DFT results

Cd8Al8Sb8Te7Se (space group P1), (13-4) surface by r2SCAN => surface energy 0.43 J/m²
cubic Lu3HgN(210) slab (space group Pm-3m, #221) by r2SCAN => surface energy 1.67 J/m²
monoclinic Sm2W2C3(31-1) slab (space group C2/m, #12) by the study of adsorption in HSE06+D4 (starting from r2SCAN's structures) => adsorption energy of H by HSE06+D4 -1.25 eV
rhombohedral YCl2 (space group R3m, #160) by r2SCAN+D4 => elongation of the equilibrium shape 1
Nd3Fe5O12 (space group Ia-3d), (110) surface by r2SCAN+U (remark: 4f levels left out) => ionization potential 5.13 eV
CaZr27Ti26C54 (space group P-1) by r2SCAN => energy of formation -0.88 eV per atom
Ca11Pt4In9 (space group Cmmm) by r2SCAN => energy of formation -0.72 eV per atom
Nd2CuSnO6 (space group P21/m), neutral O vacancy, O-rich by r2SCAN => defect formation energy 3.48 eV